Simulation summary

r2SCAN ΔSCF on r2SCAN+rVV10 geometries run on (0001) face of ruthenium with 25% of its hcp hollows filled by oxygen in a 2×2 superstructure, surface Ru atom (bonded to O and 9 Ru, and to 2 C of the adsorbate; 0.9 Å below the adsorbate-free surface's top heavy atom) beside the adsorbed product of the step Ru(dmbd)(CO)3 → Ru(dmbd)(CO)2* + CO* (dmbd = 2,3-dimethylbutadiene), areal coverage of 0.99 per square nanometer (remark: its lab check passed, but had no case like this; the product may have lower forms) finished: binding energy of the Ru 3d5/2 photoemission line (zero at the Fermi level, calibrated using one measured line) = 280.25 eV, XPS chemical shift of Ru 3d5/2 from the substrate component = 0.26 eV, initial-state Ru 3d5/2 chemical shift referenced to the substrate signal = 0.25 eV, relaxation contribution to the Ru 3d5/2 chemical shift with respect to the substrate peak = 0.01 eV